[LAK on r2SCAN geometries] amorphous InGaZnO₄ with a low mass density of 4.75 g cm⁻³, Ga atom (bonded to 4 O; 3.26 Å from the defect) at interstitial H (charge +1; as a hydroxyl; nearest metals Zn at 2.4 Å, In at 2.5 Å, Zn at 2.6 Å, Ga at 3.3 Å and Ga at 3.7 Å) (remark: such values missed their lab check; a learned potential made the glass): quadrupole coupling C_Q of ⁷¹Ga = 21.5 MHz